Calculated properties

At the r2SCAN level, BaO9TeW2 [Pnma, #62] shows a ⟨V_Bader⟩(Ba) of 23.0 Å³, a ⟨V_Bader⟩(W) of 9.1 Å³, a ⟨V_Bader⟩(Te) of 17.2 Å³ and a ⟨V_Bader⟩(O) of 14.7 Å³. At the r2SCAN level, CaY5Mg4 [P4/mmm] shows a ⟨V_Bader⟩(Ca) of 20.2 Å³, a ⟨V_Bader⟩(Y) of 29.6 Å³ and a ⟨V_Bader⟩(Mg) of 32.2 Å³. According to r2SCAN, Gd(SeO3)F [P-1] has a ⟨V_Bader⟩(Gd) of 14.6 Å³, a ⟨V_Bader⟩(Se) of 17.9 Å³, a ⟨V_Bader⟩(O) of 16.8 Å³ and a ⟨V_Bader⟩(F) of 18.0 Å³. At the r2SCAN level, CrCs2I2O12U [P21/c, #14] shows a ⟨V_Bader⟩(Cs) of 37.8 Å³, a ⟨V_Bader⟩(Cr) of 7.2 Å³, a ⟨V_Bader⟩(U) of 14.4 Å³, a ⟨V_Bader⟩(I) of 16.6 Å³ and a ⟨V_Bader⟩(O) of 17.2 Å³. According to r2SCAN+U, Cu3I2O4Sr2 [I4/mmm, #139] has a ⟨V_Bader⟩(Sr) of 17.6 Å³, a ⟨V_Bader⟩(Cu) of 12.4 Å³, a ⟨V_Bader⟩(O) of 13.8 Å³ and a ⟨V_Bader⟩(I) of 46.8 Å³. According to r2SCAN, ordered Hf0.5Ti0.5Ir [Cmcm, #63] has a ⟨V_Bader⟩(Hf) of 12.2 Å³, a ⟨V_Bader⟩(Ti) of 9.4 Å³ and a ⟨V_Bader⟩(Ir) of 21.8 Å³. According to r2SCAN+rVV10, Ba3SrCu2 [C2/m] has a ⟨V_Bader⟩(Ba) of 48.9 Å³, a ⟨V_Bader⟩(Sr) of 44.8 Å³ and a ⟨V_Bader⟩(Cu) of 32.5 Å³. According to r2SCAN, elemental magnesium [I4/mmm, #139] has a ⟨V_Bader⟩(Mg) of 22.5 Å³. At the r2SCAN level, GdK2O8P2Rb [P-3m1, #164] shows a ⟨V_Bader⟩(Rb) of 26.1 Å³, a ⟨V_Bader⟩(K) of 18.8 Å³, a ⟨V_Bader⟩(Gd) of 14.4 Å³, a ⟨V_Bader⟩(P) of 2.8 Å³ and a ⟨V_Bader⟩(O) of 16.8 Å³. According to r2SCAN+rVV10, Br5ClCs2Zr [I4mm, #107] has a ⟨V_Bader⟩(Cs) of 37.2 Å³, a ⟨V_Bader⟩(Zr) of 12.4 Å³, a ⟨V_Bader⟩(Br) of 37.5 Å³ and a ⟨V_Bader⟩(Cl) of 33.2 Å³. According to r2SCAN, AgN2O6Rb [P21/c, #14] has a ⟨V_Bader⟩(Rb) of 25.4 Å³, a ⟨V_Bader⟩(Ag) of 19.4 Å³, a ⟨V_Bader⟩(N) of 5.5 Å³ and a ⟨V_Bader⟩(O) of 14.5 Å³. According to r2SCAN, SrGa [Pnma] has a ⟨V_Bader⟩(Sr) of 23.6 Å³ and a ⟨V_Bader⟩(Ga) of 39.1 Å³. At the r2SCAN level, LaFeGeN [P4/nmm] shows a ⟨V_Bader⟩(La) of 19.8 Å³, a ⟨V_Bader⟩(Fe) of 13.6 Å³, a ⟨V_Bader⟩(Ge) of 17.4 Å³ and a ⟨V_Bader⟩(N) of 14.9 Å³. At the r2SCAN level, Mg2PaS6Tl3 [C2/m, #12] shows a ⟨V_Bader⟩(Tl) of 28.7 Å³, a ⟨V_Bader⟩(Mg) of 6.0 Å³, a ⟨V_Bader⟩(Pa) of 18.5 Å³ and a ⟨V_Bader⟩(S) of 29.1 Å³. At the r2SCAN level, CrFePd4 [P4/mmm] shows a ⟨V_Bader⟩(Cr) of 10.8 Å³, a ⟨V_Bader⟩(Fe) of 10.7 Å³ and a ⟨V_Bader⟩(Pd) of 16.2 Å³. At the r2SCAN level, Mg2PtZr [F-43m, #216] shows a ⟨V_Bader⟩(Mg) of 6.4 Å³, a ⟨V_Bader⟩(Zr) of 17.0 Å³ and a ⟨V_Bader⟩(Pt) of 42.5 Å³.